Calculated properties

crystal; symmetry; system; method; remark; D(E) averaged from about 0.2 eV below to about 0.2 eV above E_F [states/eV per atom]
orthorhombic Ga4N2PAs; Pmm2; -; SG4; -; 0.065
tetragonal GaAuCu2Se4; I-42m; ε_biax = +1% in the (100) plane; vdW-DF2; doubtful: the average over energy may be far from the value at the Fermi level itself, and can even change the other way; 0.622